{"formula": "Cd7Se3Te4", "sg": "R3m", "xc": "PET-MAD-S 1.6 (machine-learned potential)", "lowest optical phonon at the zone centre (negative if imaginary) [cm⁻¹]": 14.93}